Simulation summary

| formula | symmetry | case | expt. | functional | work function [eV] |
|---|---|---|---|---|---|
| CsCl-type TiRh(111) surface | - | half a layer of Ti termination above Rh | - | r²SCAN | 3.6 |
| nickel disilicide(110) surface | Cmce | Si termination above Ni | NiSi2 (Fm-3m): work function = 5.03 eV | r²SCAN | 4.9 |
| Pd₇P₃(112̄0) surface | R3̄ | 2 Pd termination above P | - | r²SCAN | 4.9 |
| La₅B₂N₆(010) surface | C2/m | La₅B₂N₆ termination above La₅B₂N₆ | - | r²SCAN | 2.5 |
| La₂YMg₆(112̄0) surface | P6/mmm | 3 Mg termination above La₂Y | - | r²SCAN | 3.8 |
| 21R-SiC | R3m | (01-12) surface, ending in Si over C, Si, C and Si | SiC (phase not stated): work function = 3.5 eV (apparent (Richardson) work function, thermionic emission) | r²SCAN | 5.0 |
| Sb₃AsSe₆(102̄) surface | P2₁/m | Se termination above Se and SbAsSe₃ | - | r²SCAN+rVV10 | 4.8 |
| SrRh2O6 | P-31m | (10-10) surface, ending in half a plane of SrO2 over Rh | - | r²SCAN | 5.0 |